First-principles data

When rhombohedral CdMnC₂O₆ (R3̄) is calculated with PET-OMat-S (machine-learned potential) (remark: without LO-TO splitting), the top zone-centre optical mode is 1375 1/cm.